DFT results

## monoclinic ordered Mg0.5Cd0.5Se0.5Te0.5 in Cc, (010) slab, film 8.8 angstroms in thickness
TM results
remark: doubtful: it includes the strain energy of another functional's geometry
specific surface energy: 0.37 J m-2

## monoclinic ZnSr2PAs in P2_1/m, (100) slab, film 14.1 angstroms in thickness
r²SCAN results
specific surface energy: 0.42 J m-2

## tetragonal ZnScMg2 in I4/mmm, (100) slab, film 11.3 angstroms in thickness
HSE results
remark: doubtful: it includes the strain energy of another functional's geometry
specific surface energy: 1.13 J m-2

## tetragonal BiYBa in I4/mmm, (001) slab, film 9.1 angstroms in thickness
PET-OMAD-S (machine-learned potential) results
specific surface energy: 0.17 J m-2

## WMoGe2Si2 in P4/mmm, (110) surface, 6.9 Å film
GGA-PBEsol results
specific surface energy: 2.21 J m-2

## Hf2RuSi2 in P4/mbm, (100) surface, 18.8 Å film
LDA results
remark: doubtful: it includes the strain energy of another functional's geometry
specific surface energy: 2.68 J m-2

## tetragonal CuSrGe in I4_1md, (110) slab, film 12.1 angstroms in thickness
SG4 results
remark: doubtful: it includes the strain energy of another functional's geometry
specific surface energy: 0.92 J m-2

## orthorhombic Cu5Sc6Mg in Cmmm, (010) slab, film 6.9 angstroms in thickness
r²SCAN results
specific surface energy: 1.37 J m-2

## tetragonal InAu4Sc5 in P4/mmm, (101) slab, film 9.9 angstroms in thickness
LDA results
remark: doubtful: it includes the strain energy of another functional's geometry
specific surface energy: 1.73 J m-2

## orthorhombic In4IrLa in Pmma, (001) slab, film 14.9 angstroms in thickness
PET-OMAD-S (machine-learned potential) results
specific surface energy: 0.77 J m-2

## orthorhombic ordered InAs0.5Sb0.5 in Pmc2_1, (110) slab, film 3.9 angstroms in thickness
r²SCAN results
specific surface energy: 0.38 J m-2

## NiAs-type CoSb in P63/mmc, (11-20) surface, 5.7 Å film
r²SCAN results
remark: doubtful
specific surface energy: 1.33 J m-2

## hexagonal Co3Ir in P-6m2, (11-20) slab, film 6.4 angstroms in thickness
HSE results
remark: doubtful: it includes the strain energy of another functional's geometry
specific surface energy: 2.13 J m-2

## MoPd5 in P-62m, (10-10) surface, 12.4 Å film
EAM (force field) results
specific surface energy: 1.61 J m-2

## BaMgAgGe2 in I-4m2, (100) surface, 9.0 Å film
HISS+SOC results
remark: doubtful: it includes the strain energy of another functional's geometry
specific surface energy: 0.90 J m-2

## NbSn2 in I4/mmm, (001) surface, 13.9 Å film
PET-OMat-S (machine-learned potential) results
specific surface energy: 0.82 J m-2

## antifluorite Mg2Ge in Fm-3m, (110) surface, 13.5 Å film
PET-MAD-S 1.6+D3(BJ) (machine-learned potential) results
specific surface energy: 1.10 J m-2

## trigonal ordered ZrNi2In0.5Ga0.5 in P-3m1, (10-10) slab, film 3.6 angstroms in thickness
r²SCAN results
specific surface energy: 2.36 J m-2

## orthorhombic ordered Mg0.2Hg0.8Se0.2Te0.8 in Imm2, (010) slab, film 9.1 angstroms in thickness
MACE-MPA-0 (machine-learned potential) results
specific surface energy: 0.13 J m-2

## monoclinic HfO2 in C2/m, (100) slab, film 5.2 angstroms in thickness
WC results
remark: doubtful: it includes the strain energy of another functional's geometry
specific surface energy: 1.05 J m-2

## Mg3HfNi4 in P4/mmm, (110) surface, 8.7 Å film
HSE results
remark: doubtful: it includes the strain energy of another functional's geometry
specific surface energy: 1.34 J m-2

## tetragonal Ni2Si in P4/nmm, (100) slab, film 5.1 angstroms in thickness
HSE results
remark: doubtful: it includes the strain energy of another functional's geometry
specific surface energy: 2.00 J m-2

## tetragonal SnZr2 in I4/mcm, (101) slab, film 6.6 angstroms in thickness
r²SCAN results
specific surface energy: 1.59 J m-2

## tetragonal RhLaP in I4_1md, (110) slab, film 4.3 angstroms in thickness
r²SCAN results
specific surface energy: 1.15 J m-2

## RuRhAlSi in F-43m, (110) surface, 6.2 Å film
HSE results
remark: doubtful: it includes the strain energy of another functional's geometry
specific surface energy: 1.92 J m-2

## Ti3Cu2 in I4/mmm, (110) surface, 4.3 Å film
HSE results
remark: doubtful: it includes the strain energy of another functional's geometry
specific surface energy: 1.78 J m-2

## rhombohedral RbBrF2 in R-3m, (11-20) slab, film 4.6 angstroms in thickness
GGA-PBEsol results
specific surface energy: 0.12 J m-2

## tetragonal CoRu3V4 in P4/mmm, (110) slab, film 4.2 angstroms in thickness
r²SCAN results
remark: doubtful
specific surface energy: 2.54 J m-2

## CaPd4Ga2Al in R-3m, (10-10) surface, 6.2 Å film
GGA-PBEsol results
specific surface energy: 1.39 J m-2

## monoclinic GaInS2Se in Cm, (010) slab, film 7.6 angstroms in thickness
GGA-PBEsol results
specific surface energy: 0.30 J m-2

## LiNbO3-type TiMgO3, (11-20) slab, film 10.1 angstroms in thickness
GGA-PBEsol results
specific surface energy: 1.42 J m-2

## tetragonal CoIrTiGe in I-4m2, (100) slab, film 7.7 angstroms in thickness
r²SCAN results
specific surface energy: 2.38 J m-2